Simulation summary

## BiLiO3 [R3c, no. 161]
DFT-PBEsol results
electron band mass: 0.49 mₑ

## Ag3Rb2CsAs2 [R-3m, no. 166], -4.5% (0001) biaxial strain, out-of-plane dimension fixed
DFT-r2SCAN results
electron band mass: 0.25 mₑ

## PtNiO4 [P-3m1, no. 164], under uniaxial strain of -2% in the [0001] direction
rVV10 results
remark: doubtful: the gap is so narrow that the bands may be inverted
electron band mass: 1.18 mₑ

## C8H8OSe2 [P-1], at 1 GPa
r2SCAN+D3(BJ) results
remark: doubtful
electron band mass: 4.06 mₑ

## Lu2CCl2 [R-3m]
r2SCAN+D3(BJ) results
electron band mass: 0.49 mₑ

## SnAuAgO2 [C2/c, no. 15]
LAK results
electron band mass: 0.46 mₑ

## NaSrSbCl6 [P312]
HLE17 results
remark: doubtful
electron band mass: 1.93 mₑ

## C4Cl4S3 [P-1, no. 2], at 3 GPa
GLLB-SC results
electron band mass: 1.53 mₑ

## LiS [P6_3/mmc, no. 194], under biaxial strain of +4.5% in the (0001) plane
DFT-r2SCAN results
electron band mass: 0.68 mₑ

## Ga2TeSe [P-3m1]
HSE06+D3(BJ) results
electron band mass: 0.14 mₑ

## In2AlPAs2 [Pm], +1% uniaxial strain along [001]
DFT-PBEsol results
electron band mass: 0.04 mₑ

## Hf2SiGeO8 [I-4m2]
DFT-r2SCAN results
electron band mass: 0.59 mₑ